Simulation summary

When a neutral Ba vacancy in BaMgAg (space group I4/mmm) (30-atom cell, from the pure elements) is calculated with PBEsol, the E_form is 1.65 eV.

We ran HSE06+D3(BJ) on neutral F at an interstitial site in TiZr3Te8 (space group #12) (24-atom cell, from the pure elements) (remark: doubtful: it includes the strain energy of another functional's geometry) and found that its E_form is -2.01 eV.

When a neutral Ni monovacancy in NiEuGe3 (space group #107) (25-atom cell, from the pure elements) is calculated with r2SCAN, the E_form is 1.72 eV.

We ran optB88-vdW on a neutral Zr monovacancy in MoTa2Zr2C5 (space group #12) (30-atom cell, from the pure elements) (remark: doubtful: it includes the strain energy of another functional's geometry) and found that its E_form is 5.43 eV.

We ran HSE06 on a neutral N monovacancy (next to 5 Mo and 1 Ti) in Mo3Ti5N4 (space group #25) (24-atom cell, from the pure elements) (remark: doubtful: it includes the strain energy of another functional's geometry) and found that its E_form is 1.69 eV.

We ran PBEsol on neutral Nb on the Al site (site 1 of 6) in Al6Ni3NbTa2 (space group #8) (36-atom cell, from the pure elements) and found that its E_form is 0.08 eV.

When a neutral Se monovacancy (site 1 of 3) in SnAg2Se3 (space group #43) (24-atom cell, from the pure elements) is calculated with PBEsol, the E_form is 1.45 eV.

When a neutral Cd monovacancy (next to 1 Se and 3 Te) in Hg2Cd4Se3Te3 (space group #6) (24-atom cell, from the pure elements) is calculated with HSE06 (remark: doubtful: it includes the strain energy of another functional's geometry), the E_form is 3.19 eV.